Calculated properties

## α-aluminum(III) oxide, F–C complex (FO–CAl), in the q = 0 charge state
r²SCAN results
remark: such values missed their lab check, which had only other elements
initial-state Al 2p binding-energy shift from the perfect crystal (one atom 2.3 Å from the defect's centre): 0.69 eV
initial-state Al 2p binding-energy shift from the perfect crystal (one atom 2.7 Å from the defect's centre): -0.30 eV
initial-state Al 2p binding-energy shift from the perfect crystal (one atom 3.3 Å from the defect's centre): 0.27 eV
initial-state Al 2p binding-energy shift from the perfect crystal (one atom 3.6 Å from the defect's centre, the lower in value of 2 sorts there): -0.42 eV
initial-state Al 2p binding-energy shift from the perfect crystal (one atom 3.6 Å from the defect's centre, the higher in value of 2 sorts there): 0.03 eV

## 2H-aluminium nitride, N-on-Al antisite (NAl), in the q = 0 charge state
r²SCAN results
remark: such values missed their lab check, which had only other elements
initial-state Al 2p binding-energy shift from the perfect crystal (mean over 2 atoms 4.0 Å from the defect's centre): -0.69 eV